formula, symmetry, functional, reflectance R at λ = 589 nm [%], refractive index at a wavelength of 589 nm, k at 589 nm, refractive index at a wavelength of 193 nm, k at 193 nm
BaAg2GeSSe3, Cm, PBEsol, 30.91, 3.344, 0.698, 1.700, 2.011